First-principles data

At the ωB97M-V//r2SCAN+rVV10 level, the reaction Hf* + SiCl4(g) → [1 Si in Hf's place]* + HfCl4(g) at a top Hf atom (originally bonded to 5 O) on bare a-HfO2 slab (1.19 nm² cell) (remark: not checked against measurements; one patch of a glass that a learned potential made) shows a conversion-step reaction energy (negative = exothermic) of 0.03 eV.